When Zr5NiZn4 intermetallic [P4/mmm] is calculated with DFT-HSE06 (remark: doubtful: it includes the strain energy of another functional's geometry), the formation energy from the elements is -0.27 eV/atom.

We ran DFT-PBEsol on the (001) surface of Hf3TiIn [Cmcm] (6.5 Å film) and found that its E_vac − EF is 3.95 eV.

When Ag5InSn [P4/mmm] is calculated with DFT (LDA), the average DOS within approximately ±0.4 eV of the Fermi level is 0.368 states/eV per atom.

When Li2AlGaSeTe3 [P1] is calculated with MACE-MPA-0+D3(BJ) (machine-learned potential), the formation energy from the elements is -0.72 eV/atom.

We ran DFT-PBEsol on CdScTa intermetallic [Fmm2] (remark: doubtful: the average over energy may be far from the value at the Fermi level itself, and can even change the other way) and found that its average DOS within approximately ±0.4 eV of the Fermi level is 0.673 states/eV per atom.

When the (001) surface of NdY3S6 [P21/m] (10.6 Å film) is calculated with DFT-r2SCAN, the maximum spin magnetic moment on a single atom is 2.715 μ_B.

We ran DFT-PBEsol on the (100) surface plane of RuPt4Pd3 intermetallic [I4/mmm] (7.7 Å thick) and found that its surface energy per unit area is 2.30 J/m².

We ran r²SCAN+D4 on Te-site Bi in Ga2Se2Te [I4_1md] (1-in-6 replacement) and found that its net spin magnetic moment per cell is 1 μ_B and its maximum spin magnetic moment on a single atom is 0.359 μ_B.